Relaxed structures from a DFT study of these cases:
- a single Ru adatom on bare GaN(10-10)
- a 2-atom Ru cluster on bare GaN(10-10)
- a 3-atom Ru cluster on bare GaN(10-10)
- a 4-atom Ru cluster on bare GaN(10-10)
- a 5-atom Ru cluster on bare GaN(10-10)
- a 6-atom Ru cluster on bare GaN(10-10)

They can include metastable forms and reference structures, such as a clean host or a free molecule. Learned potentials proposed many of the starting structures, and made any amorphous part.

A slab (Ga48N48Ru2, net moment 2 μB), relaxed in rev-vdW-DF2 with the first 48 atoms held:
98
Lattice="10.8451 0 0 -4.9375 9.0948 0 0 0 27.6" pbc="T T F"
N 8.517 0.959 2
N 0.464 2.475 2
N 3.256 3.991 2
N 6.048 5.507 2
N -2.005 7.022 2
N 0.787 8.538 2
Ga 1.319 0.9 2.248
Ga 4.111 2.416 2.248
Ga 6.903 3.932 2.248
Ga -1.15 5.448 2.248
Ga 1.642 6.964 2.248
Ga 4.434 8.479 2.248
Ga 6.825 0.746 2.797
Ga -1.228 2.262 2.797
Ga 1.564 3.778 2.797
Ga 4.356 5.293 2.797
Ga -3.697 6.809 2.797
Ga -0.904 8.325 2.797
N 3.105 0.939 2.882
N 5.898 2.455 2.882
N -2.156 3.97 2.882
N 0.637 5.486 2.882
N 3.429 7.002 2.882
N -4.624 8.518 2.882
N 7.118 0.207 4.729
N -0.935 1.723 4.729
N 1.857 3.238 4.729
N 4.649 4.754 4.729
N -3.404 6.27 4.729
N -0.612 7.786 4.729
Ga -0.011 0.02 4.779
Ga 2.781 1.536 4.779
Ga 5.573 3.052 4.779
Ga -2.48 4.567 4.779
Ga 0.312 6.083 4.779
Ga 3.105 7.599 4.779
N 1.699 0.199 5.649
Ga 8.215 1.514 5.622
N 4.491 1.715 5.649
Ga 0.162 3.03 5.622
N 7.284 3.231 5.649
Ga 2.955 4.546 5.622
N -0.77 4.747 5.649
Ga 5.747 6.062 5.622
N 2.023 6.263 5.649
Ga -2.306 7.578 5.622
N 4.815 7.778 5.649
Ga 0.486 9.093 5.622
Ga 1.405 0.755 7.532
N 8.513 0.954 7.499
Ga 4.189 2.271 7.537
N 0.47 2.475 7.499
Ga 6.97 3.797 7.509
N 3.264 3.998 7.509
Ga -1.074 5.318 7.509
N 6.046 5.51 7.481
Ga 1.721 6.819 7.537
N -2.007 7.027 7.481
Ga 4.509 8.327 7.533
N 0.776 8.536 7.509
Ga 6.819 0.754 8.402
Ga -1.222 2.251 8.396
Ga 1.561 3.787 8.402
N -2.152 3.963 8.411
Ga 4.364 5.338 8.428
Ga -3.73 6.871 8.394
Ga -0.946 8.343 8.428
N -4.655 8.575 8.438
N 3.092 0.975 8.463
N 5.908 2.48 8.464
N 0.61 5.492 8.464
N 3.405 7.033 8.462
Ga -2.502 4.609 10.213
N -3.408 6.277 10.172
N 7.154 0.186 10.33
N -0.912 1.679 10.33
N 1.854 3.197 10.33
N 4.664 4.736 10.301
N -0.605 7.764 10.301
Ga 2.79 1.434 10.433
Ga 5.527 3.02 10.351
Ga 0.364 6.105 10.351
Ga 3.186 7.536 10.433
Ga -4.879 8.987 10.426
Ga 5.348 0.117 10.971
Ga 2.896 4.674 10.971
Ga 8.186 1.595 11.064
Ga 0.111 3.099 11.064
N 4.503 1.718 11.25
N 2.014 6.254 11.25
N 4.859 7.71 11.25
N 1.733 0.125 11.25
N 7.301 3.279 11.275
N -0.819 4.758 11.274
Ga 5.807 6.069 11.307
Ga -2.345 7.531 11.307
Ru 7.117 4.476 12.828
Ru -1.724 5.564 12.828

A slab (Ga48N48Ru3, net moment 6 μB), relaxed in r2SCAN+rVV10 with the first 48 atoms held:
99
Lattice="10.8451 0 0 -4.9375 9.0948 0 0 0 27.6" pbc="T T F"
N 8.517 0.959 2
N 0.464 2.475 2
N 3.256 3.991 2
N 6.048 5.507 2
N -2.005 7.022 2
N 0.787 8.538 2
Ga 1.319 0.9 2.248
Ga 4.111 2.416 2.248
Ga 6.903 3.932 2.248
Ga -1.15 5.448 2.248
Ga 1.642 6.964 2.248
Ga 4.434 8.479 2.248
Ga 6.825 0.746 2.797
Ga -1.228 2.262 2.797
Ga 1.564 3.778 2.797
Ga 4.356 5.293 2.797
Ga -3.697 6.809 2.797
Ga -0.904 8.325 2.797
N 3.105 0.939 2.882
N 5.898 2.455 2.882
N -2.156 3.97 2.882
N 0.637 5.486 2.882
N 3.429 7.002 2.882
N -4.624 8.518 2.882
N 7.118 0.207 4.729
N -0.935 1.723 4.729
N 1.857 3.238 4.729
N 4.649 4.754 4.729
N -3.404 6.27 4.729
N -0.612 7.786 4.729
Ga -0.011 0.02 4.779
Ga 2.781 1.536 4.779
Ga 5.573 3.052 4.779
Ga -2.48 4.567 4.779
Ga 0.312 6.083 4.779
Ga 3.105 7.599 4.779
N 1.699 0.199 5.649
Ga 8.215 1.514 5.622
N 4.491 1.715 5.649
Ga 0.162 3.03 5.622
N 7.284 3.231 5.649
Ga 2.955 4.546 5.622
N -0.77 4.747 5.649
Ga 5.747 6.062 5.622
N 2.023 6.263 5.649
Ga -2.306 7.578 5.622
N 4.815 7.778 5.649
Ga 0.486 9.093 5.622
Ga 1.398 0.757 7.513
N 8.518 0.961 7.462
Ga 4.185 2.267 7.509
N 0.452 2.468 7.491
Ga 6.988 3.789 7.509
N 3.252 3.984 7.481
Ga -1.073 5.304 7.514
N 6.056 5.507 7.481
Ga 1.711 6.831 7.493
N -1.993 7.029 7.491
Ga 4.508 8.35 7.493
N 0.785 8.538 7.463
Ga 6.793 0.805 8.345
Ga 4.355 5.296 8.343
N 3.086 0.967 8.415
Ga 9.573 2.281 8.387
N 5.87 2.505 8.389
Ga 1.548 3.791 8.353
N -2.169 4.002 8.416
N 0.641 5.511 8.415
Ga -3.699 6.83 8.353
N 3.429 7.001 8.384
Ga -0.897 8.373 8.387
N 6.198 8.528 8.415
N 7.116 0.207 10.112
Ga 3.089 7.629 10.2
Ga 0.032 0.033 10.296
N 9.913 1.699 10.257
Ga 5.627 2.955 10.342
N 1.884 3.211 10.267
N 4.666 4.724 10.263
Ga 0.278 6.054 10.296
N 7.45 6.233 10.266
N -0.593 7.771 10.258
Ga 2.85 1.483 10.362
Ga 8.373 4.48 10.363
Ga 0.081 3.157 10.881
Ga 2.897 4.657 10.905
Ga 5.686 6.171 10.904
Ga -2.367 7.716 10.881
N 1.697 0.192 11.15
Ga 5.464 0.054 11.177
Ga 8.147 1.509 11.177
N 4.527 1.677 11.155
N 7.298 3.18 11.155
N -0.761 4.744 11.151
N 2.024 6.279 11.178
N 4.8 7.785 11.179
Ru 1.785 7.617 12.795
Ru 3.809 8.718 12.797
Ru 6.839 0.714 13.806

A slab (Ga48N48Ru3, net moment 6 μB), relaxed in r2SCAN+rVV10 with the first 48 atoms held:
99
Lattice="10.8451 0 0 -4.9375 9.0948 0 0 0 27.6" pbc="T T F"
N 8.517 0.959 2
N 0.464 2.475 2
N 3.256 3.991 2
N 6.048 5.507 2
N -2.005 7.022 2
N 0.787 8.538 2
Ga 1.319 0.9 2.248
Ga 4.111 2.416 2.248
Ga 6.903 3.932 2.248
Ga -1.15 5.448 2.248
Ga 1.642 6.964 2.248
Ga 4.434 8.479 2.248
Ga 6.825 0.746 2.797
Ga -1.228 2.262 2.797
Ga 1.564 3.778 2.797
Ga 4.356 5.293 2.797
Ga -3.697 6.809 2.797
Ga -0.904 8.325 2.797
N 3.105 0.939 2.882
N 5.898 2.455 2.882
N -2.156 3.97 2.882
N 0.637 5.486 2.882
N 3.429 7.002 2.882
N -4.624 8.518 2.882
N 7.118 0.207 4.729
N -0.935 1.723 4.729
N 1.857 3.238 4.729
N 4.649 4.754 4.729
N -3.404 6.27 4.729
N -0.612 7.786 4.729
Ga -0.011 0.02 4.779
Ga 2.781 1.536 4.779
Ga 5.573 3.052 4.779
Ga -2.48 4.567 4.779
Ga 0.312 6.083 4.779
Ga 3.105 7.599 4.779
N 1.699 0.199 5.649
Ga 8.215 1.514 5.622
N 4.491 1.715 5.649
Ga 0.162 3.03 5.622
N 7.284 3.231 5.649
Ga 2.955 4.546 5.622
N -0.77 4.747 5.649
Ga 5.747 6.062 5.622
N 2.023 6.263 5.649
Ga -2.306 7.578 5.622
N 4.815 7.778 5.649
Ga 0.486 9.093 5.622
Ga 1.395 0.758 7.508
N 8.523 0.959 7.48
Ga 4.184 2.277 7.507
N 0.473 2.481 7.487
Ga 6.981 3.795 7.507
N 3.258 3.993 7.475
Ga -1.073 5.307 7.508
N 6.046 5.506 7.475
Ga 1.717 6.818 7.499
N -2.015 7.018 7.487
Ga 4.516 8.338 7.499
N 0.784 8.533 7.48
Ga 6.804 0.784 8.335
Ga -1.24 2.302 8.347
Ga -0.931 8.357 8.347
N 3.086 0.965 8.406
N 5.885 2.478 8.388
Ga 1.572 3.811 8.379
N -2.167 4.001 8.406
Ga 4.347 5.312 8.377
N 0.629 5.513 8.408
Ga 7.116 6.822 8.379
N 3.417 7.024 8.387
N 6.202 8.539 8.409
N 7.13 0.184 10.229
N -0.914 1.704 10.247
N 4.667 4.721 10.205
Ga 3.118 7.574 10.248
N -0.608 7.758 10.247
Ga 0.021 -0.001 10.306
Ga 2.792 1.502 10.341
Ga 5.59 3.021 10.313
N 1.886 3.222 10.262
Ga -2.457 4.54 10.341
Ga 0.313 6.045 10.306
N 7.439 6.237 10.262
Ga 5.344 0.14 10.869
Ga 8.141 1.658 10.868
Ga 0.104 3.175 10.883
Ga -2.396 7.706 10.883
N 1.692 0.192 11.149
N 4.493 1.714 11.121
N 7.283 3.228 11.121
Ga 2.985 4.57 11.107
N -0.759 4.749 11.149
Ga 5.711 6.05 11.107
N 2.015 6.282 11.107
N 4.803 7.796 11.107
Ru 2.676 5.995 13.072
Ru 4.682 7.085 13.072
Ru 4.209 5.566 14.881

A slab (Ga48N48Ru3, net moment 6 μB), relaxed in PBEsol with the first 48 atoms held:
99
Lattice="10.8451 0 0 -4.9375 9.0948 0 0 0 27.6" pbc="T T F"
N 8.517 0.959 2
N 0.464 2.475 2
N 3.256 3.991 2
N 6.048 5.507 2
N -2.005 7.022 2
N 0.787 8.538 2
Ga 1.319 0.9 2.248
Ga 4.111 2.416 2.248
Ga 6.903 3.932 2.248
Ga -1.15 5.448 2.248
Ga 1.642 6.964 2.248
Ga 4.434 8.479 2.248
Ga 6.825 0.746 2.797
Ga -1.228 2.262 2.797
Ga 1.564 3.778 2.797
Ga 4.356 5.293 2.797
Ga -3.697 6.809 2.797
Ga -0.904 8.325 2.797
N 3.105 0.939 2.882
N 5.898 2.455 2.882
N -2.156 3.97 2.882
N 0.637 5.486 2.882
N 3.429 7.002 2.882
N -4.624 8.518 2.882
N 7.118 0.207 4.729
N -0.935 1.723 4.729
N 1.857 3.238 4.729
N 4.649 4.754 4.729
N -3.404 6.27 4.729
N -0.612 7.786 4.729
Ga -0.011 0.02 4.779
Ga 2.781 1.536 4.779
Ga 5.573 3.052 4.779
Ga -2.48 4.567 4.779
Ga 0.312 6.083 4.779
Ga 3.105 7.599 4.779
N 1.699 0.199 5.649
Ga 8.215 1.514 5.622
N 4.491 1.715 5.649
Ga 0.162 3.03 5.622
N 7.284 3.231 5.649
Ga 2.955 4.546 5.622
N -0.77 4.747 5.649
Ga 5.747 6.062 5.622
N 2.023 6.263 5.649
Ga -2.306 7.578 5.622
N 4.815 7.778 5.649
Ga 0.486 9.093 5.622
Ga 1.397 0.757 7.518
N 8.518 0.961 7.466
Ga 4.185 2.267 7.512
N 0.451 2.468 7.494
Ga 6.988 3.789 7.512
N 3.251 3.985 7.484
Ga -1.072 5.304 7.518
N 6.055 5.508 7.484
Ga 1.712 6.831 7.498
N -1.992 7.029 7.494
Ga 4.507 8.349 7.498
N 0.785 8.538 7.466
Ga 6.793 0.805 8.353
N 3.086 0.967 8.422
Ga 9.573 2.28 8.396
N 5.87 2.506 8.396
Ga 1.548 3.79 8.362
N -2.169 4.002 8.422
Ga 4.355 5.296 8.353
N 0.642 5.512 8.424
Ga -3.699 6.829 8.362
N 3.429 7.002 8.398
Ga -0.895 8.372 8.396
N 6.196 8.527 8.424
N 7.115 0.211 10.124
Ga 3.088 7.63 10.219
Ga 0.033 0.033 10.308
N 9.907 1.697 10.27
N 1.883 3.206 10.275
N 4.668 4.72 10.273
Ga 0.278 6.054 10.308
N 7.454 6.23 10.275
N -0.589 7.774 10.27
Ga 2.849 1.479 10.37
Ga 5.627 2.952 10.351
Ga 8.376 4.479 10.37
Ga 0.077 3.159 10.885
Ga 2.897 4.651 10.917
Ga 5.69 6.167 10.918
Ga -2.368 7.719 10.885
Ga 5.465 0.058 11.2
N 1.695 0.193 11.171
Ga 8.142 1.512 11.2
N 4.523 1.681 11.171
N 7.295 3.186 11.171
N -0.762 4.747 11.171
N 2.024 6.274 11.209
N 4.804 7.784 11.21
Ru 1.785 7.609 12.786
Ru 3.815 8.712 12.786
Ru 6.865 0.67 13.805

A slab (Ga48N48Ru3, net moment 6 μB), relaxed in rev-vdW-DF2 with the first 48 atoms held:
99
Lattice="10.8451 0 0 -4.9375 9.0948 0 0 0 27.6" pbc="T T F"
N 8.517 0.959 2
N 0.464 2.475 2
N 3.256 3.991 2
N 6.048 5.507 2
N -2.005 7.022 2
N 0.787 8.538 2
Ga 1.319 0.9 2.248
Ga 4.111 2.416 2.248
Ga 6.903 3.932 2.248
Ga -1.15 5.448 2.248
Ga 1.642 6.964 2.248
Ga 4.434 8.479 2.248
Ga 6.825 0.746 2.797
Ga -1.228 2.262 2.797
Ga 1.564 3.778 2.797
Ga 4.356 5.293 2.797
Ga -3.697 6.809 2.797
Ga -0.904 8.325 2.797
N 3.105 0.939 2.882
N 5.898 2.455 2.882
N -2.156 3.97 2.882
N 0.637 5.486 2.882
N 3.429 7.002 2.882
N -4.624 8.518 2.882
N 7.118 0.207 4.729
N -0.935 1.723 4.729
N 1.857 3.238 4.729
N 4.649 4.754 4.729
N -3.404 6.27 4.729
N -0.612 7.786 4.729
Ga -0.011 0.02 4.779
Ga 2.781 1.536 4.779
Ga 5.573 3.052 4.779
Ga -2.48 4.567 4.779
Ga 0.312 6.083 4.779
Ga 3.105 7.599 4.779
N 1.699 0.199 5.649
Ga 8.215 1.514 5.622
N 4.491 1.715 5.649
Ga 0.162 3.03 5.622
N 7.284 3.231 5.649
Ga 2.955 4.546 5.622
N -0.77 4.747 5.649
Ga 5.747 6.062 5.622
N 2.023 6.263 5.649
Ga -2.306 7.578 5.622
N 4.815 7.778 5.649
Ga 0.486 9.093 5.622
Ga 1.398 0.755 7.536
N 8.515 0.962 7.482
Ga 4.186 2.264 7.531
N 0.451 2.47 7.508
Ga 6.99 3.786 7.531
N 3.251 3.986 7.499
Ga -1.071 5.301 7.536
N 6.055 5.508 7.499
Ga 1.712 6.828 7.515
N -1.994 7.031 7.509
Ga 4.51 8.347 7.515
N 0.786 8.541 7.482
Ga 6.797 0.798 8.395
Ga 9.577 2.277 8.429
N 5.87 2.505 8.434
Ga 1.551 3.787 8.396
Ga 4.357 5.292 8.387
Ga -3.697 6.826 8.396
N 3.428 7.003 8.43
Ga -0.895 8.367 8.429
N 3.085 0.967 8.46
N -2.168 4.003 8.46
N 0.641 5.513 8.461
N 6.196 8.529 8.461
N 7.117 0.208 10.183
N 9.904 1.696 10.315
N 1.881 3.207 10.32
N 4.667 4.721 10.318
N 7.455 6.232 10.321
Ga 3.092 7.622 10.264
N -0.587 7.776 10.315
Ga 0.032 0.028 10.36
Ga 2.85 1.478 10.424
Ga 5.628 2.951 10.403
Ga 8.376 4.478 10.424
Ga 0.283 6.051 10.359
Ga 0.08 3.15 10.973
Ga 2.904 4.639 11.008
Ga 5.696 6.156 11.008
Ga -2.362 7.712 10.974
N 1.691 0.196 11.247
N 4.521 1.685 11.248
N 7.292 3.19 11.248
N -0.762 4.751 11.246
Ga 5.465 0.052 11.276
Ga 8.147 1.508 11.276
N 2.027 6.279 11.28
N 4.798 7.783 11.28
Ru 1.781 7.601 12.891
Ru 3.824 8.712 12.892
Ru 6.857 0.683 13.934

A slab (Ga48N48Ru3, net moment 6 μB), relaxed in PBEsol with the first 48 atoms held:
99
Lattice="10.8451 0 0 -4.9375 9.0948 0 0 0 27.6" pbc="T T F"
N 8.517 0.959 2
N 0.464 2.475 2
N 3.256 3.991 2
N 6.048 5.507 2
N -2.005 7.022 2
N 0.787 8.538 2
Ga 1.319 0.9 2.248
Ga 4.111 2.416 2.248
Ga 6.903 3.932 2.248
Ga -1.15 5.448 2.248
Ga 1.642 6.964 2.248
Ga 4.434 8.479 2.248
Ga 6.825 0.746 2.797
Ga -1.228 2.262 2.797
Ga 1.564 3.778 2.797
Ga 4.356 5.293 2.797
Ga -3.697 6.809 2.797
Ga -0.904 8.325 2.797
N 3.105 0.939 2.882
N 5.898 2.455 2.882
N -2.156 3.97 2.882
N 0.637 5.486 2.882
N 3.429 7.002 2.882
N -4.624 8.518 2.882
N 7.118 0.207 4.729
N -0.935 1.723 4.729
N 1.857 3.238 4.729
N 4.649 4.754 4.729
N -3.404 6.27 4.729
N -0.612 7.786 4.729
Ga -0.011 0.02 4.779
Ga 2.781 1.536 4.779
Ga 5.573 3.052 4.779
Ga -2.48 4.567 4.779
Ga 0.312 6.083 4.779
Ga 3.105 7.599 4.779
N 1.699 0.199 5.649
Ga 8.215 1.514 5.622
N 4.491 1.715 5.649
Ga 0.162 3.03 5.622
N 7.284 3.231 5.649
Ga 2.955 4.546 5.622
N -0.77 4.747 5.649
Ga 5.747 6.062 5.622
N 2.023 6.263 5.649
Ga -2.306 7.578 5.622
N 4.815 7.778 5.649
Ga 0.486 9.093 5.622
Ga 1.394 0.758 7.512
N 8.523 0.959 7.483
Ga 4.183 2.277 7.51
N 0.473 2.482 7.49
Ga 6.98 3.795 7.51
N 3.258 3.994 7.479
Ga -1.072 5.307 7.513
N 6.045 5.507 7.479
Ga 1.718 6.819 7.503
N -2.016 7.018 7.49
Ga 4.514 8.337 7.503
N 0.784 8.533 7.483
Ga 6.805 0.783 8.343
N 3.086 0.967 8.413
Ga -1.24 2.302 8.355
N 5.884 2.479 8.396
Ga 1.573 3.811 8.388
N -2.168 4.002 8.413
Ga 4.347 5.311 8.387
N 0.63 5.515 8.418
Ga 7.116 6.821 8.388
N 3.416 7.025 8.401
Ga -0.932 8.357 8.355
N 6.2 8.539 8.418
N 7.13 0.183 10.24
N 4.667 4.722 10.216
Ga 0.021 0 10.317
Ga 2.792 1.502 10.349
N -0.914 1.704 10.256
Ga 5.59 3.02 10.321
N 1.889 3.224 10.273
Ga -2.457 4.54 10.349
Ga 0.312 6.045 10.317
N 7.436 6.236 10.273
Ga 3.119 7.573 10.265
N -0.608 7.757 10.256
Ga 5.341 0.144 10.874
Ga 8.138 1.663 10.874
Ga 0.101 3.181 10.887
Ga -2.4 7.711 10.887
N 4.491 1.719 11.142
N 7.28 3.234 11.141
Ga 2.986 4.569 11.127
Ga 5.71 6.048 11.127
N 2.008 6.288 11.142
N 4.801 7.804 11.142
N 1.69 0.198 11.169
N -0.763 4.754 11.169
Ru 2.672 6 13.078
Ru 4.681 7.091 13.078
Ru 4.154 5.667 14.922

A slab (Ga48N48Ru3, net moment 6 μB), relaxed in rev-vdW-DF2 with the first 48 atoms held:
99
Lattice="10.8451 0 0 -4.9375 9.0948 0 0 0 27.6" pbc="T T F"
N 8.517 0.959 2
N 0.464 2.475 2
N 3.256 3.991 2
N 6.048 5.507 2
N -2.005 7.022 2
N 0.787 8.538 2
Ga 1.319 0.9 2.248
Ga 4.111 2.416 2.248
Ga 6.903 3.932 2.248
Ga -1.15 5.448 2.248
Ga 1.642 6.964 2.248
Ga 4.434 8.479 2.248
Ga 6.825 0.746 2.797
Ga -1.228 2.262 2.797
Ga 1.564 3.778 2.797
Ga 4.356 5.293 2.797
Ga -3.697 6.809 2.797
Ga -0.904 8.325 2.797
N 3.105 0.939 2.882
N 5.898 2.455 2.882
N -2.156 3.97 2.882
N 0.637 5.486 2.882
N 3.429 7.002 2.882
N -4.624 8.518 2.882
N 7.118 0.207 4.729
N -0.935 1.723 4.729
N 1.857 3.238 4.729
N 4.649 4.754 4.729
N -3.404 6.27 4.729
N -0.612 7.786 4.729
Ga -0.011 0.02 4.779
Ga 2.781 1.536 4.779
Ga 5.573 3.052 4.779
Ga -2.48 4.567 4.779
Ga 0.312 6.083 4.779
Ga 3.105 7.599 4.779
N 1.699 0.199 5.649
Ga 8.215 1.514 5.622
N 4.491 1.715 5.649
Ga 0.162 3.03 5.622
N 7.284 3.231 5.649
Ga 2.955 4.546 5.622
N -0.77 4.747 5.649
Ga 5.747 6.062 5.622
N 2.023 6.263 5.649
Ga -2.306 7.578 5.622
N 4.815 7.778 5.649
Ga 0.486 9.093 5.622
Ga 1.396 0.755 7.531
N 8.522 0.959 7.497
Ga 4.185 2.273 7.529
N 0.472 2.482 7.505
Ga 6.983 3.792 7.529
N 3.258 3.994 7.494
Ga -1.07 5.304 7.532
N 6.044 5.507 7.494
Ga 1.719 6.815 7.521
N -2.015 7.019 7.505
Ga 4.517 8.334 7.521
N 0.784 8.534 7.497
Ga 6.807 0.779 8.377
Ga -1.238 2.297 8.389
N 5.884 2.48 8.434
Ga 1.573 3.806 8.421
Ga 4.349 5.306 8.421
Ga 7.12 6.817 8.421
N 3.417 7.024 8.434
Ga -0.929 8.353 8.39
N 3.086 0.966 8.452
N -2.168 4.002 8.452
N 0.63 5.514 8.456
N 6.201 8.539 8.457
N 7.131 0.182 10.284
N -0.913 1.703 10.302
N 1.889 3.223 10.318
N 4.666 4.724 10.266
N 7.437 6.235 10.318
Ga 3.122 7.567 10.311
N -0.608 7.756 10.303
Ga 2.793 1.497 10.404
Ga 5.592 3.017 10.374
Ga -2.454 4.536 10.404
Ga 0.317 6.042 10.371
Ga -4.916 9.088 10.371
Ga 5.348 0.133 10.965
Ga 8.144 1.651 10.965
Ga 0.107 3.171 10.977
Ga -2.394 7.701 10.977
N 1.687 0.198 11.247
N 4.491 1.719 11.218
N 7.28 3.234 11.217
Ga 2.99 4.558 11.203
N -0.761 4.756 11.247
Ga 5.717 6.038 11.203
N 2.013 6.29 11.213
N 4.797 7.802 11.213
Ru 2.665 5.991 13.173
Ru 4.692 7.091 13.173
Ru 4.178 5.622 15.02

A slab (Ga48N48Ru4, net moment 6 μB), relaxed in r2SCAN+rVV10 with the first 48 atoms held:
100
Lattice="10.8451 0 0 -4.9375 9.0948 0 0 0 27.6" pbc="T T F"
N 8.517 0.959 2
N 0.464 2.475 2
N 3.256 3.991 2
N 6.048 5.507 2
N -2.005 7.022 2
N 0.787 8.538 2
Ga 1.319 0.9 2.248
Ga 4.111 2.416 2.248
Ga 6.903 3.932 2.248
Ga -1.15 5.448 2.248
Ga 1.642 6.964 2.248
Ga 4.434 8.479 2.248
Ga 6.825 0.746 2.797
Ga -1.228 2.262 2.797
Ga 1.564 3.778 2.797
Ga 4.356 5.293 2.797
Ga -3.697 6.809 2.797
Ga -0.904 8.325 2.797
N 3.105 0.939 2.882
N 5.898 2.455 2.882
N -2.156 3.97 2.882
N 0.637 5.486 2.882
N 3.429 7.002 2.882
N -4.624 8.518 2.882
N 7.118 0.207 4.729
N -0.935 1.723 4.729
N 1.857 3.238 4.729
N 4.649 4.754 4.729
N -3.404 6.27 4.729
N -0.612 7.786 4.729
Ga -0.011 0.02 4.779
Ga 2.781 1.536 4.779
Ga 5.573 3.052 4.779
Ga -2.48 4.567 4.779
Ga 0.312 6.083 4.779
Ga 3.105 7.599 4.779
N 1.699 0.199 5.649
Ga 8.215 1.514 5.622
N 4.491 1.715 5.649
Ga 0.162 3.03 5.622
N 7.284 3.231 5.649
Ga 2.955 4.546 5.622
N -0.77 4.747 5.649
Ga 5.747 6.062 5.622
N 2.023 6.263 5.649
Ga -2.306 7.578 5.622
N 4.815 7.778 5.649
Ga 0.486 9.093 5.622
Ga 1.395 0.765 7.507
N 8.517 0.96 7.47
Ga 4.188 2.275 7.51
N 0.463 2.476 7.47
Ga 6.974 3.788 7.492
N 3.246 3.987 7.49
Ga -1.068 5.31 7.493
N 6.044 5.503 7.481
Ga 1.718 6.822 7.51
N -2 7.024 7.481
Ga 4.506 8.342 7.507
N 0.796 8.545 7.49
Ga -3.719 6.852 8.336
Ga 6.838 0.78 8.387
N 3.093 0.968 8.409
Ga -1.236 2.276 8.379
N 5.893 2.485 8.415
Ga 1.529 3.784 8.387
N -2.167 3.992 8.37
Ga 4.331 5.324 8.351
N 0.613 5.506 8.415
N 3.411 7.028 8.409
Ga -0.916 8.363 8.351
N -4.639 8.544 8.391
N -0.926 1.707 10.185
Ga -2.463 4.537 10.209
N -3.39 6.244 10.227
Ga -0.005 0.008 10.313
N 7.142 0.196 10.26
Ga 2.799 1.514 10.34
Ga 5.57 3.005 10.308
N 1.853 3.212 10.26
N 4.662 4.726 10.257
Ga 0.352 6.061 10.308
Ga 3.113 7.572 10.34
N -0.595 7.76 10.257
Ga 5.366 0.141 10.886
Ga 2.868 4.673 10.887
Ga 5.673 6.205 10.886
Ga -2.385 7.719 10.885
N 1.695 0.2 11.129
N 7.297 3.241 11.109
N -0.786 4.741 11.109
N 4.815 7.783 11.13
Ga 8.283 1.482 11.196
N 4.497 1.715 11.154
Ga 0.154 2.956 11.196
N 2.019 6.257 11.154
Ru 7.67 3.427 13.059
Ru -1.146 4.53 13.058
Ru 8.761 1.474 13.636
Ru -0.098 2.554 13.636

A slab (Ga48N48Ru4), relaxed in r2SCAN+rVV10 with the first 48 atoms held:
100
Lattice="10.8451 0 0 -4.9375 9.0948 0 0 0 27.6" pbc="T T F"
N 8.517 0.959 2
N 0.464 2.475 2
N 3.256 3.991 2
N 6.048 5.507 2
N -2.005 7.022 2
N 0.787 8.538 2
Ga 1.319 0.9 2.248
Ga 4.111 2.416 2.248
Ga 6.903 3.932 2.248
Ga -1.15 5.448 2.248
Ga 1.642 6.964 2.248
Ga 4.434 8.479 2.248
Ga 6.825 0.746 2.797
Ga -1.228 2.262 2.797
Ga 1.564 3.778 2.797
Ga 4.356 5.293 2.797
Ga -3.697 6.809 2.797
Ga -0.904 8.325 2.797
N 3.105 0.939 2.882
N 5.898 2.455 2.882
N -2.156 3.97 2.882
N 0.637 5.486 2.882
N 3.429 7.002 2.882
N -4.624 8.518 2.882
N 7.118 0.207 4.729
N -0.935 1.723 4.729
N 1.857 3.238 4.729
N 4.649 4.754 4.729
N -3.404 6.27 4.729
N -0.612 7.786 4.729
Ga -0.011 0.02 4.779
Ga 2.781 1.536 4.779
Ga 5.573 3.052 4.779
Ga -2.48 4.567 4.779
Ga 0.312 6.083 4.779
Ga 3.105 7.599 4.779
N 1.699 0.199 5.649
Ga 8.215 1.514 5.622
N 4.491 1.715 5.649
Ga 0.162 3.03 5.622
N 7.284 3.231 5.649
Ga 2.955 4.546 5.622
N -0.77 4.747 5.649
Ga 5.747 6.062 5.622
N 2.023 6.263 5.649
Ga -2.306 7.578 5.622
N 4.815 7.778 5.649
Ga 0.486 9.093 5.622
N -1.987 7.03 7.449
Ga 1.414 0.776 7.483
N 8.501 0.953 7.473
Ga 4.196 2.286 7.522
N 0.483 2.481 7.471
Ga 6.96 3.793 7.486
N 3.249 4 7.512
Ga -1.055 5.327 7.485
N 6.03 5.497 7.453
Ga 1.712 6.808 7.543
Ga 4.483 8.335 7.484
N 0.775 8.53 7.512
Ga -1.22 2.281 8.334
N -2.151 3.97 8.311
Ga -3.713 6.846 8.297
N 6.201 8.547 8.32
Ga 6.804 0.772 8.369
N 3.102 0.953 8.407
Ga 1.525 3.802 8.424
Ga 4.367 5.322 8.409
N 3.424 7.034 8.448
Ga -0.939 8.312 8.427
N 5.902 2.495 8.456
N 0.594 5.51 8.473
N -3.362 6.245 10.036
Ga -0.006 0.01 10.145
Ga -2.421 4.57 10.104
N 9.903 1.706 10.168
N 7.121 0.192 10.296
Ga 2.834 1.559 10.271
N 1.839 3.228 10.293
N 4.694 4.757 10.305
N -0.649 7.719 10.337
Ga 5.59 3.044 10.389
Ga 0.301 6.004 10.436
Ga 3.103 7.555 10.351
Ga 5.313 0.102 10.916
Ga 8.182 1.644 10.902
Ga 2.894 4.672 10.911
N 1.707 0.192 11.015
N 4.879 7.766 11.105
N 4.499 1.712 11.159
N 7.35 3.286 11.219
Ga 5.89 6.056 11.155
N 2.027 6.252 11.185
Ga -2.411 7.513 11.237
N -0.819 4.629 11.264
Ga 0.161 2.874 11.388
Ru -2.462 4.606 12.631
Ru 1.015 0.805 12.754
Ru 5.495 8.152 12.957
Ru 7.25 6.506 13.158
